## Mg6SeS2Te3 (P31m), -0.5% biaxial strain in the (0001) plane
MACE-MPA-0+D3(BJ) (machine-learned potential) results
energy difference ΔE with respect to the unstrained lattice: 0.333 meV atom⁻¹
mean in-plane stress σ∥ (positive = tensile): -0.378 GPa